Computed values

compound; space group; case; functional; result
GaAl₅P₄Sb₂; P1; neutral vacant P site (Vac_P) (site 2 of 4), supercell of 24 atoms; r2SCAN; "net μ_spin per cell 0.977 Bohr magnetons; maximum spin magnetic moment on a single atom 0.085 Bohr magnetons"
BC2N; P2221; (110) surface, 7.7 Å film; HSE06@PBE; E_vac − E_CBM 4.3 eV